Simulation summary

## bixbyite In2O3 (Ia-3, no. 206), carbon substitutional on oxygen, M_tot = 1 μ_B at q = +5, M_tot = 0 μ_B at q = +4, metastable state at q = +4
hybrid DFT (HSE06) results
remark: it has rearranged away from the named sites; one charge is never the lowest (negative U); the same atoms are lower as another defect; an unsure charge correction; the host also self-traps holes; such barriers missed their lab check, and real ones can be far lower
classical barrier to hole trapping by the defect in charge state +4, from configuration-coordinate curves: 0.10 eV